| Crystal | Symmetry | Theory | Remark | ΔH_f [eV atom⁻¹] |
|---|---|---|---|---|
| orthorhombic Ti2Sn | Pnma, No. 62 | DFT (PBEsol) | - | -0.41 |
| orthorhombic Sr2CdBi2 | Cmc2_1, No. 36 | DFT (PBEsol) | - | -0.74 |
| CdZn4SeTe4 | R3m | r²SCAN+SOC | doubtful: it includes the strain energy of another functional's geometry | -0.58 |
| rhombohedral Pd2CuIn4 | R-3m, No. 166 | r²SCAN+SOC | doubtful: it includes the strain energy of another functional's geometry | -0.31 |
| CoNi5In2 | I4/mmm | DFT (PBEsol) | - | 0.00 |
| orthorhombic LaY3Si4 | Amm2, No. 38 | MACE-MPA-0 (machine-learned potential) | - | -0.78 |
| tetragonal Fe5Al4Si | P4/mmm, No. 123 | r2SCAN meta-GGA | doubtful: it relaxed to a cell whose proportions differ from the given one's by over 8% | -0.22 |
| orthorhombic Nb6Mo5Rh | Immm, No. 71 | HSE06 hybrid DFT | doubtful: it includes the strain energy of another functional's geometry | -0.24 |